## tetragonal Sc4TaRu5 (105) (space group P4/mmm)
r2SCAN results
work function: 4.1 eV

## Nb5Si3 (space group P63/mcm), interstitial Se
r2SCAN results
binding energy for single-Se insertion: 1.22 eV
effective volume of one added selenium atom: 14.8 Å^3
change in the cell's net magnetic moment due to a single selenium interstitial: 0.00 μB

## tetragonal NiZnGa4 (space group I4/mcm)
r2SCAN+rVV10 results
crystal density: 7.41 g/cm³
energy relative to competing phases: 27 meV per atom
cohesive energy: 3.28 eV per atom
DOS at EF: 0.32 per eV per atom

## Zr3AsTe3 (space group P21/m), (001) surface
r2SCAN results
work function: 4.4 eV

## cubic Ta3Cr3N (space group Fd-3m)
PBEsol results
crystal density: 13.01 g/cm³
energy relative to competing phases: -10 meV per atom
DOS at EF: 1.06 per eV per atom

## monoclinic Y5Te7 (space group C2/m)
r2SCAN+rVV10 results
magnetization M: 0.0 μB per atom

## HgCd4Te5 (space group I-4)
r2SCAN+rVV10 results
bulk elastic modulus: 43 GPa

## orthorhombic Ti5Al2Sn (111) (space group Fmmm)
r2SCAN results
work function: 4.0 eV

## hexagonal CaPd2Au3 (space group P6/mmm)
r2SCAN results
magnetization M: 0.0 μB per atom

## L10 PdZn (space group P4/mmm), (112) surface
r2SCAN+rVV10 results
work function: 4.6 eV

## monoclinic PdGa8Ge3Br32 (space group C2/m)
rev-vdW-DF2 results
magnetization M: 0.0 μB per atom

## calcite-type indium(III) borate
perturbation theory for the dielectric response (r2SCAN) results
electronic dielectric constant used for the polaron calculation: 3.42

## orthorhombic TiCuSi (space group Pnma)
r2SCAN results
cell volume per atom: 14 Å^3/atom

## Sc4Ni3Ru (space group P4/mmm)
r2SCAN results
shear elastic modulus: 51 GPa
Young's modulus E: 135 GPa

## trigonal BiGaTeO6 (space group P321)
r2SCAN results
E_form: -1.4 eV per atom

## orthorhombic Sc2Pt (space group Pnma)
r2SCAN results
magnetization M: 0.0 μB per atom